Calculated properties

Ba3RhNbO7 (I4mm), -1.2% biaxial strain in the (100) plane; DFT-PBEsol (remark: doubtful); electronic density of states near the Fermi level (within about 0.4 eV) 0.230 states/eV per atom
V3PdZn8 (P4/mmm); DFT-PBEsol (remark: not the ground state; doubtful); electronic density of states near the Fermi level (within about 0.4 eV) 0.654 states/eV per atom; spin polarization around the Fermi energy 14.11 %; highest spin magnetic moment among all atomic sites 1.549 μ_B
TiWSn4 (Fdd2), +3% isotropic strain within the (001) plane; DFT-PBEsol; electronic density of states near the Fermi level (within about 0.4 eV) 0.602 states/eV per atom; strain-induced change in total energy 22.88 meV per atom; ⟨σ∥⟩ (tension positive) 5.657 GPa
AlInB2Sb4 (P-4m2), +2% biaxial strain in the (110) plane, other dimensions held; revPBE; electronic density of states near the Fermi level (within about 0.4 eV) 0.119 states/eV per atom
CuCo2O4 (Fd-3m), -0.8% isotropic strain within the (001) plane; DFT-PBE (remark: doubtful); electronic density of states near the Fermi level (within about 0.4 eV) 0.617 states/eV per atom; spin polarization around the Fermi energy -44.20 %
ZrTiSi4 (Pmmn), +1% isotropic strain within the (010) plane; TPSS; electronic density of states near the Fermi level (within about 0.4 eV) 0.278 states/eV per atom
Ru2Al9 (P21/c); DFT-PBE; electronic density of states near the Fermi level (within about 0.4 eV) 0.377 states/eV per atom
AlBNAs (P3m1); DFT (LDA); electronic density of states near the Fermi level (within about 0.4 eV) 0.251 states/eV per atom
NbNi9Al2 (P4/mmm), +1.5% uniaxial strain along [100]; WC (remark: doubtful); electronic density of states near the Fermi level (within about 0.4 eV) 0.505 states/eV per atom
TaReS2Te2 (Imm2), -1.5% biaxial strain in the (010) plane; DFT-r2SCAN; electronic density of states near the Fermi level (within about 0.4 eV) 0.439 states/eV per atom; strain-induced change in total energy 3.809 meV per atom; ⟨σ∥⟩ (tension positive) -1.732 GPa
Nb3VC3Si (P3m1), uniaxial [1-100] strain of -3%; DFT-PBE; electronic density of states near the Fermi level (within about 0.4 eV) 0.505 states/eV per atom; strain-induced change in total energy 10.32 meV per atom; uniaxial stress σ (positive in tension) -9.113 GPa
MgCdSn8Se10 (P3m1), cell parameters taken from MgCdZn8Se10; DFT-PBE; electronic density of states near the Fermi level (within about 0.4 eV) 0.344 states/eV per atom
NbW2MoS8 (Pmm2); PBE+D3(BJ); electronic density of states near the Fermi level (within about 0.4 eV) 0.229 states/eV per atom
beta-pyrochlore RbOs2O6, uniaxially strained by +3% along [001], zero transverse strain; DFT-PBE; electronic density of states near the Fermi level (within about 0.4 eV) 0.625 states/eV per atom
WMoZn12 (R-3m), -4.5% isotropic strain within the (0001) plane; DFT-PBE (remark: doubtful); electronic density of states near the Fermi level (within about 0.4 eV) 0.363 states/eV per atom
Ni7Al2Sn2 (P-6m2); vdW-DF; electronic density of states near the Fermi level (within about 0.4 eV) 0.591 states/eV per atom